DFT results

transition-state theory on optB88-vdW//r2SCAN+rVV10 gives the reaction O-H* + HfCp2Me2 → O-Hf(C5H5)2Me* + CH4 (HfCp2Me2 = bis(cyclopentadienyl)dimethylhafnium) at a full inhibitor layer of acetic acid (bound by AcOH + OH* → C2H3O2* + H2O; 3.4 per nm²), less one molecule per cell, on OH-terminated amorphous SiO₂ (4.1 OH nm⁻²) (1.45 nm² cell, gas at 10 Pa) (remark: not checked against measurements; one patch of a glass that a learned potential made; the slab has a lower form; with estimated vibrations) a log10 of the net rate per site in s⁻¹, ignoring competing reactions (150 °C) of 2.1, a log10 of the net rate per site in s⁻¹, ignoring competing reactions (250 °C) of 1.4 and a log10 of the net rate per site in s⁻¹, ignoring competing reactions (350 °C) of 0.9. transition-state theory on rev-vdW-DF2//r2SCAN+rVV10 gives the reaction [CHO2]* + Ru(EtCp)2 → EtCp* + [CHO2]Ru(EtCp)* (Ru(EtCp)2 = bis(ethylcyclopentadienyl)ruthenium) at a full inhibitor layer of HCOOH (bound by HCOOH → CHO2* + ½ H2; 7.6 per nm²) on bare Ru(0001) (1.57 nm² cell, gas at 10 Pa) (remark: not checked against measurements; from a constrained structure, not a true saddle; its electronic state is in doubt; the final products' energy is unknown; with estimated vibrations) a log10 of the net rate per site in s⁻¹, ignoring competing reactions (150 °C) of -51.1, a log10 of the net rate per site in s⁻¹, ignoring competing reactions (250 °C) of -41.7 and a log10 of the net rate per site in s⁻¹, ignoring competing reactions (350 °C) of -35.2. transition-state theory on HSE06-D3(BJ)//r2SCAN+rVV10 gives the reaction Ru(tmm)(CO)3 → Ru(tmm)(CO)2* + CO (Ru(tmm)(CO)3 = tricarbonyl(trimethylenemethane)ruthenium) at a full inhibitor layer of pivalic acid (bound by tBuCOOH + NH2* → C5H9O2* + NH3; 3.4 per nm²), less one molecule per cell, on amorphous Si3N4 with 4.3 NH2 and 4.3 NH per nm² (1.16 nm² cell, gas at 10 Pa) (remark: not checked against measurements; an unconfirmed saddle; its edge-sharing tetrahedra may be unusually reactive; one patch of a glass that a learned potential made; the slab has a lower form; with estimated vibrations) a log10 of the net rate per site in s⁻¹, ignoring competing reactions (150 °C) of -26.8, a log10 of the net rate per site in s⁻¹, ignoring competing reactions (250 °C) of -21.7 and a log10 of the net rate per site in s⁻¹, ignoring competing reactions (350 °C) of -18.2. transition-state theory on rev-vdW-DF2//r2SCAN+rVV10 predicts that the reaction Mo(CO)6 → Mo(CO)5* + CO at a full inhibitor layer of HCOOH (bound by HCOOH + OH* → CHO2* + H2O; 4.5 per nm²), less one molecule per cell, on OH-terminated amorphous Al₂O₃ (7.2 OH nm⁻²) (1.11 nm² cell, gas at 10 Pa) (remark: not checked against measurements; one patch of a glass that a learned potential made; the slab has a lower form; with estimated vibrations) has a log10 of the net rate per site in s⁻¹, ignoring competing reactions (150 °C) of -12.8, a log10 of the net rate per site in s⁻¹, ignoring competing reactions (250 °C) of -10.3 and a log10 of the net rate per site in s⁻¹, ignoring competing reactions (350 °C) of -8.6. transition-state theory on HSE06-D3(BJ)//r2SCAN+rVV10 gives the reaction [C5H7O2]* + Hf(OtBu)4 → OtBu* + [C5H7O2]Hf(OtBu)3* (Hf(OtBu)4 = tetrakis(tert-butoxo)hafnium) at a full inhibitor layer of acetylacetone (enol) (bound by Hacac + OH* → C5H7O2* + H2O; 3.3 per nm²), less one molecule per cell, on amorphous HfO2 with 6.7 OH per nm² (1.19 nm² cell, gas at 10 Pa) (remark: not checked against measurements; an unconfirmed saddle; crowded by its periodic images; one patch of a glass that a learned potential made; the product can fall back, so it assumes a further step that takes 1 s; with estimated vibrations) a log10 of the net rate per site in s⁻¹, ignoring competing reactions (150 °C) of -22.2, a log10 of the net rate per site in s⁻¹, ignoring competing reactions (250 °C) of -22.1 and a log10 of the net rate per site in s⁻¹, ignoring competing reactions (350 °C) of -22.0. transition-state theory on r2SCAN+rVV10 gives the reaction HfCp(NMe2)3 → C11H22HfN3* + H* (by C-H scission; HfCp(NMe2)3 = (cyclopentadienyl)tris(dimethylamido)hafnium) at a full inhibitor layer of acetylacetone (enol) (bound by Hacac → C5H7O2* + ½ H2; 2.7 per nm²), less one molecule per cell, on clean W(110) (1.48 nm² cell, gas at 10 Pa) (remark: not checked against measurements; assumes that the H is carried off; with estimated vibrations) a log10 of the net rate per site in s⁻¹, ignoring competing reactions (150 °C) of -1.0, a log10 of the net rate per site in s⁻¹, ignoring competing reactions (250 °C) of 1.7 and a log10 of the net rate per site in s⁻¹, ignoring competing reactions (350 °C) of 2.1.